Simulation summary

* amorphous InGaZnO4, O atom (bonded to 2 Ga and 1 Zn; 2.92 Å from the defect) at an O vacancy holding one H (charge -1; as H on metal; the missing O was bonded to 1 Ga and 3 Zn; nearest metals Zn at 1.8 Å, Zn at 1.9 Å, Zn at 2.0 Å, Ga at 3.0 Å and In at 3.3 Å): r²SCAN (remark: not checked against measurements; a learned potential made the glass; it may ionize in a larger cell; metals trap two of the electrons, and in HSE06 such forms are almost never as stable as charge +1; without the cell's charged background, about 0.2 eV higher per unit of positive charge; with the core hole its sign may differ) O 1s XPS binding energy shift (initial-state approximation) referenced to the mean of all O sites in the defect-free film -0.60 eV, initial-state ΔBE(O 1s) vs. the same atom without the defect -0.06 eV